First-principles data

When Co2AlGe2 (P-3m1) is calculated with HSE06, the DOS near E_F (about ±0.2 eV) is 0.262 states/eV per atom, the shear modulus (VRH average) is 73.09 GPa, the E_VRH is 189.7 GPa, the elastic stiffness constant C11 is 232.6 GPa, the elastic stiffness constant C12 is 73.08 GPa and the elastic stiffness constant C13 is 114.4 GPa.